{"formula": "Na3Co2MnO6", "sg": "C2/m", "xc": "r2SCAN+U shifted to the HSE06 gap", "long-wavelength limit of the optical refractive index n∞": 2.08, "optical permittivity ε_opt": 4.31, "index of refraction at 589 nm": 2.15, "birefringence in the long-wavelength limit": 0.255, "Δn(589 nm)": 0.293, "Abbe number": 17}
{"formula": "Tl2Np2HfS6", "sg": "C2/m", "xc": "r2SCAN+rVV10 shifted to the HSE06 gap", "long-wavelength limit of the optical refractive index n∞": 2.70, "optical permittivity ε_opt": 7.30, "index of refraction at 589 nm": 3.61, "birefringence in the long-wavelength limit": 0.331, "Δn(589 nm)": 1.458, "direct absorption onset at α = 1 μm⁻¹ [eV]": 1.99}
{"formula": "K4TlI5", "sg": "I4/m", "xc": "r2SCAN+rVV10 shifted to the HSE06 gap", "long-wavelength limit of the optical refractive index n∞": 1.86, "optical permittivity ε_opt": 3.45, "index of refraction at 589 nm": 1.92, "birefringence in the long-wavelength limit": 0.024, "Δn(589 nm)": 0.038, "Abbe number": 18}
{"formula": "NaIBr3", "sg": "P-1", "xc": "r2SCAN+rVV10 shifted to the HSE06 gap", "long-wavelength limit of the optical refractive index n∞": 2.37, "optical permittivity ε_opt": 5.60, "index of refraction at 589 nm": 2.73, "birefringence in the long-wavelength limit": 1.012, "Δn(589 nm)": 1.460, "direct absorption onset at α = 1 μm⁻¹ [eV]": 2.73}
{"formula": "C20H14N2O2", "sg": "P21/c", "xc": "r2SCAN+rVV10 shifted to the HSE06 gap", "long-wavelength limit of the optical refractive index n∞": 2.02, "optical permittivity ε_opt": 4.09, "index of refraction at 589 nm": 2.30, "birefringence in the long-wavelength limit": 0.348, "Δn(589 nm)": 0.573, "direct absorption onset at α = 1 μm⁻¹ [eV]": 2.55}
{"formula": "Rb2Mo(IO3)6", "sg": "R-3", "xc": "r2SCAN shifted to the HSE06 gap", "long-wavelength limit of the optical refractive index n∞": 2.04, "optical permittivity ε_opt": 4.15, "index of refraction at 589 nm": 2.12, "birefringence in the long-wavelength limit": 0.010, "Δn(589 nm)": 0.025, "direct absorption onset at α = 1 μm⁻¹ [eV]": 2.65}
{"formula": "TlCaBrCl2", "sg": "Cmcm", "xc": "r2SCAN+rVV10 shifted to the HSE06 gap", "long-wavelength limit of the optical refractive index n∞": 1.92, "optical permittivity ε_opt": 3.69, "index of refraction at 589 nm": 1.97, "birefringence in the long-wavelength limit": 0.036, "Δn(589 nm)": 0.045, "Abbe number": 26}
{"formula": "K3DyV2O8", "sg": "P-3m1", "xc": "r2SCAN shifted to the HSE06 gap", "long-wavelength limit of the optical refractive index n∞": 1.82, "optical permittivity ε_opt": 3.32, "index of refraction at 589 nm": 1.86, "birefringence in the long-wavelength limit": 0.072, "Δn(589 nm)": 0.076, "Abbe number": 29}
{"formula": "C4H14Cl4CuN2", "sg": "P21/c", "xc": "r2SCAN+rVV10 shifted to the HSE06 gap", "long-wavelength limit of the optical refractive index n∞": 1.74, "optical permittivity ε_opt": 3.04, "index of refraction at 589 nm": 1.79, "birefringence in the long-wavelength limit": 0.021, "Δn(589 nm)": 0.040, "Abbe number": 15}
{"formula": "CsRbGa2H8", "sg": "R-3m", "xc": "r2SCAN shifted to the HSE06 gap", "long-wavelength limit of the optical refractive index n∞": 1.60, "optical permittivity ε_opt": 2.57, "index of refraction at 589 nm": 1.63, "birefringence in the long-wavelength limit": 0.005, "Δn(589 nm)": 0.005, "Abbe number": 32}
{"formula": "Tc2O2F3", "sg": "C2/c", "xc": "r2SCAN shifted to the HSE06 gap", "long-wavelength limit of the optical refractive index n∞": 3.06, "optical permittivity ε_opt": 9.36, "index of refraction at 589 nm": 3.16, "birefringence in the long-wavelength limit": 0.706, "Δn(589 nm)": 0.721, "direct absorption onset at α = 1 μm⁻¹ [eV]": 1.19}
{"formula": "Ca3Be2TiSi2As6O20", "sg": "P-3c1", "xc": "r2SCAN shifted to the HSE06 gap", "long-wavelength limit of the optical refractive index n∞": 1.84, "optical permittivity ε_opt": 3.38, "index of refraction at 589 nm": 1.88, "birefringence in the long-wavelength limit": 0.045, "Δn(589 nm)": 0.045, "Abbe number": 30}
{"formula": "Th9PaO20", "sg": "P-1", "xc": "r2SCAN shifted to the HSE06 gap", "long-wavelength limit of the optical refractive index n∞": 2.06, "optical permittivity ε_opt": 4.22, "index of refraction at 589 nm": 2.12, "birefringence in the long-wavelength limit": 0.028, "Δn(589 nm)": 0.056, "direct absorption onset at α = 1 μm⁻¹ [eV]": 2.37}
{"formula": "PbFeNpO6", "sg": "P-31c", "xc": "r2SCAN+U shifted to the HSE06 gap", "long-wavelength limit of the optical refractive index n∞": 2.36, "optical permittivity ε_opt": 5.55, "index of refraction at 589 nm": 2.68, "birefringence in the long-wavelength limit": 0.121, "Δn(589 nm)": 0.240, "direct absorption onset at α = 1 μm⁻¹ [eV]": 2.08}
{"formula": "CsTl2SbBr6", "sg": "R3", "xc": "r2SCAN shifted to the HSE06 gap with spin–orbit coupling", "long-wavelength limit of the optical refractive index n∞": 2.07, "optical permittivity ε_opt": 4.30, "index of refraction at 589 nm": 2.21, "birefringence in the long-wavelength limit": 0.021, "Δn(589 nm)": 0.025, "Abbe number": 9.9}
{"formula": "RaBi2O4", "sg": "C2/m", "xc": "r2SCAN+rVV10 shifted to the HSE06 gap", "long-wavelength limit of the optical refractive index n∞": 2.16, "optical permittivity ε_opt": 4.66, "index of refraction at 589 nm": 2.24, "birefringence in the long-wavelength limit": 0.094, "Δn(589 nm)": 0.119, "Abbe number": 19}